First-principles data

- magnesium zinc selenide MgZn2Se3 (#36), constrained to the MgZn2S3 lattice: r2SCAN+D3(BJ) mean electronic relative permittivity 5.532, long-wavelength refractive index (mean over directions) 2.352
- potassium lithium scandium iodide K2LiScI6 (#87): r2SCAN+D3(BJ)-ATM mean electronic relative permittivity 3.864, long-wavelength refractive index (mean over directions) 1.966, birefringence (extraordinary less ordinary index) -0.027
- B2CSe (#122): DFT (PBEsol) (remark: doubtful) mean electronic relative permittivity 8.867, long-wavelength refractive index (mean over directions) 2.978
- Na2BeGeSe2S2 (#5): DFT (r2SCAN) mean electronic relative permittivity 4.826, long-wavelength refractive index (mean over directions) 2.197
- ordered In0.2Al0.8P (#44): r2SCAN+D3(BJ) mean electronic relative permittivity 7.726, long-wavelength refractive index (mean over directions) 2.780
- AlInSSe2 (Cc): DFT (r2SCAN) mean electronic relative permittivity 5.639, long-wavelength refractive index (mean over directions) 2.375
- Ba3MgO4 (P63/mmc): AK13 mean electronic relative permittivity 3.944, long-wavelength refractive index (mean over directions) 1.986, birefringence (extraordinary less ordinary index) 0.031
- LiCa2NSe (P4/mmm): DFT (r2SCAN) (remark: doubtful) mean electronic relative permittivity 5.803, long-wavelength refractive index (mean over directions) 2.409
- As2S2Se (R-3m): SG4 (remark: doubtful) mean electronic relative permittivity 22.84, long-wavelength refractive index (mean over directions) 4.779; vs expt.: As2S2Se (amorphous): refractive index 2.55 (at 1550 nm)
- NaAgPbCdCl6 (#146): DFT (r2SCAN) mean electronic relative permittivity 3.522, long-wavelength refractive index (mean over directions) 1.877, birefringence (extraordinary less ordinary index) -0.008
- ordered BeMgSe1.5Te0.5 (#160), ε_[1-100] = +2%, uniaxial: DFT (PBEsol) (remark: doubtful) mean electronic relative permittivity 5.908, long-wavelength refractive index (mean over directions) 2.431
- Ag2ZnGeS4 (#7): DFT (PBEsol) (remark: doubtful) mean electronic relative permittivity 7.718, long-wavelength refractive index (mean over directions) 2.778
- brownmillerite Sr2In2O5, ε_[100] = +0.8%, uniaxial: DFT (PBEsol) (remark: doubtful) mean electronic relative permittivity 4.319, long-wavelength refractive index (mean over directions) 2.078
- sodium lead iodide Na2PbI4 (#65): DFT-LDA (remark: doubtful) mean electronic relative permittivity 4.370, long-wavelength refractive index (mean over directions) 2.090
- sodium thallium indium bromide Na2TlInBr4 (#10): N12 mean electronic relative permittivity 3.828, long-wavelength refractive index (mean over directions) 1.957
- ordered ZnSe0.25Te0.75 (#25): N12 (remark: doubtful) mean electronic relative permittivity 8.357, long-wavelength refractive index (mean over directions) 2.891